First-principles data

intermetallic Ho3Rh3Ga8 in Immm, No. 71 by DFT (r2SCAN) -> average net Bader charge per Ho atom 1.60 e, average net Bader charge per Rh atom -0.97 e, average net Bader charge per Ga atom -0.23 e
Ta2Nb5Al in I4/mmm by DFT (r2SCAN) -> average net Bader charge per Ta atom -0.11 e, average net Bader charge per Nb atom 0.09 e, average net Bader charge per Al atom -0.21 e
Ge2 N1 O1 Sr6 in Fm-3m, No. 225 by r2SCAN+rVV10 -> average net Bader charge per Sr atom 1.34 e, average net Bader charge per Ge atom -2.23 e, average net Bader charge per O atom -1.56 e, average net Bader charge per N atom -2.02 e
molybdenum rhodium silicide (MoRhSi) in Pnma, No. 62 by DFT (r2SCAN) -> average net Bader charge per Mo atom 0.73 e, average net Bader charge per Rh atom -1.08 e, average net Bader charge per Si atom 0.35 e
Bi6FeNb3O18 in P1 by r2SCAN+U -> average net Bader charge per Bi atom 1.99 e, average net Bader charge per Fe atom 1.93 e, average net Bader charge per Nb atom 2.83 e, average net Bader charge per O atom -1.24 e
cesium sodium iron hydride (Cs2NaFeH6) in P-3m1, No. 164 by DFT (r2SCAN) -> average net Bader charge per Cs atom 0.80 e, average net Bader charge per Na atom 0.82 e, average net Bader charge per Fe atom 0.71 e, average net Bader charge per H atom -0.52 e
SrZr2Se4 in Cmcm by r2SCAN+rVV10 -> average net Bader charge per Sr atom 1.51 e, average net Bader charge per Zr atom 1.82 e, average net Bader charge per Se atom -1.29 e
intermetallic La2Mg4RhAu in Amm2, No. 38 by DFT (r2SCAN) -> average net Bader charge per La atom 1.17 e, average net Bader charge per Mg atom 0.99 e, average net Bader charge per Rh atom -3.35 e, average net Bader charge per Au atom -2.94 e